| Compound | System | Theory | Electron affinity [eV] |
|---|---|---|---|
| ZrSSe | ultrathin sheet, keeping the SnSSe lattice | DFT (PBEsol) | 5.33 |
| Bi3SbTe6 | ultrathin sheet, +2% equibiaxial in-plane strain | DFT (LDA) | 4.71 |